{"formula": "WCu2O4", "sg": "#141", "xc": "r²SCAN+U", "theoretical density [g/cm3]": 6.73}
{"formula": "Pb2Mn5O12", "sg": "P-1", "xc": "r²SCAN+U+rVV10", "theoretical density [g/cm3]": 5.93, "formation energy ΔE_cp relative to the most competing phases [meV per atom]": 25}
{"formula": "Bi16RuBa40O15", "sg": "#107", "xc": "r²SCAN+rVV10", "theoretical density [g/cm3]": 6.24, "formation energy ΔE_cp relative to the most competing phases [meV per atom]": 81, "cohesive energy [eV/atom]": 4.30}
{"formula": "MgFe5O9", "sg": "P-1", "xc": "r²SCAN+U", "theoretical density [g/cm3]": 4.90, "formation energy ΔE_cp relative to the most competing phases [meV per atom]": 52}
{"formula": "PaYSb2", "sg": "#129", "xc": "r2SCAN", "theoretical density [g/cm3]": 7.76, "formation energy ΔE_cp relative to the most competing phases [meV per atom]": 15, "cohesive energy [eV/atom]": 4.89, "D(E_F) [per eV per atom]": 0.79}
{"formula": "Pt6MnU", "sg": "#123", "xc": "r2SCAN", "theoretical density [g/cm3]": 18.52, "formation energy ΔE_cp relative to the most competing phases [meV per atom]": 8, "cohesive energy [eV/atom]": 6.04, "D(E_F) [per eV per atom]": 0.86}
{"formula": "Y5Si3C", "sg": "P63/mcm", "xc": "r2SCAN", "theoretical density [g/cm3]": 4.49, "formation energy ΔE_cp relative to the most competing phases [meV per atom]": 48, "cohesive energy [eV/atom]": 5.41, "D(E_F) [per eV per atom]": 0.70}
{"formula": "MoSn7Cd8Cu16Te24Se7Br", "sg": "#8", "xc": "r²SCAN+rVV10", "theoretical density [g/cm3]": 6.00, "formation energy ΔE_cp relative to the most competing phases [meV per atom]": 74, "cohesive energy [eV/atom]": 3.18}